Simulation summary

We ran HSEsol on Ag4Mg7Ga4SnSe16 (space group P1) and found that its net magnetization is 0.00 μ_B/atom.
We ran HSEsol on Sc8(CN2)3N6 (space group P-31m) and found that its net magnetization is 0.00 μ_B/atom.
When KBC7 (space group Pm) is calculated with r2SCAN meta-GGA, the net magnetization is 0.00 μ_B/atom.
We ran r2SCAN meta-GGA on MgTa6O16 (space group Pmm2) and found that its net magnetization is 0.00 μ_B/atom.
We ran r2SCAN meta-GGA on Na2BaCu4O8 (space group Immm) and found that its net magnetization is 0.00 μ_B/atom.
When Sc10Zr5Ru10Ag9Al (space group I4) is calculated with r2SCAN meta-GGA, the net magnetization is 0.00 μ_B/atom.
We ran r2SCAN meta-GGA on Ba2ZrNbO6 (space group R-3m) and found that its net magnetization is 0.00 μ_B/atom.
When Sc4Ta2N7 (space group I4/mmm) is calculated with r2SCAN+rVV10, the net magnetization is 0.00 μ_B/atom.
We ran r2SCAN meta-GGA on MnCo2NiAl4 (space group R-3m) and found that its net magnetization is 0.67 μ_B/atom.
We ran HSEsol on Au5In6Se12I (space group Fmm2) and found that its net magnetization is 0.00 μ_B/atom.
We ran r2SCAN meta-GGA on Y11PaTa3MoO28 (space group P2) and found that its net magnetization is 0.00 μ_B/atom.
We ran HSE06 hybrid DFT on SnSi2O5 (space group Pnna) and found that its net magnetization is 0.00 μ_B/atom.
When CoNi3 (space group P-3m1) is calculated with r2SCAN meta-GGA, the net magnetization is 1.01 μ_B/atom. As measured, Co0.25Ni0.75 (alloy, fcc, Fm-3m) has a saturation moment per atom of 0.876 μB (298 K).
When Sc3Ni6Al2 (space group Im-3m) is calculated with r2SCAN meta-GGA, the net magnetization is 0.00 μ_B/atom.
We ran DFT (PBEsol) on MgCd2BeTe4 (space group I-4) and found that its net magnetization is 0.00 μ_B/atom.
When LiPt (space group R-3m) is calculated with r2SCAN meta-GGA, the net magnetization is 0.00 μ_B/atom.
When V2Al3C (space group P63/mmc) is calculated with r2SCAN+rVV10, the net magnetization is 0.00 μ_B/atom.
When K5Ti4O6F9 (space group P-3m1) is calculated with HSE06 hybrid DFT, the net magnetization is 0.00 μ_B/atom.
When Ba4As2Se (space group I-42d) is calculated with r2SCANh, the net magnetization is 0.00 μ_B/atom.
We ran DFT (PBEsol) on CrGe2 (space group I4/mcm) and found that its net magnetization is 0.00 μ_B/atom.
We ran r2SCAN+rVV10 on TiGe2F8 (space group Pc) and found that its net magnetization is 0.00 μ_B/atom.
When GaBF4 (space group P213) is calculated with r2SCAN meta-GGA, the net magnetization is 0.00 μ_B/atom.
When Li2Ag8Pb5Mg5S20 (space group I-4) is calculated with r2SCAN+rVV10, the net magnetization is 0.00 μ_B/atom.
We ran r2SCAN meta-GGA on Sc3V11C12 (space group R-3) and found that its net magnetization is 0.00 μ_B/atom.